Within r²SCAN+rVV10, RbNdSe2 (space group R-3m) is found to have a ρ of 5.00 g/cc and an energy relative to competing phases of -157 meV/atom.

AgMg$_2$AlTe$_4$ (space group I$\bar{4}$2m) was studied in the study of doping limits (r²SCAN+rVV10, against HSE06's band edges), where its depth of the n-type pinning level below the bottom of the conduction band equals 1.08 eV and its p-type dopability limit above the valence band edge equals 0.62 eV.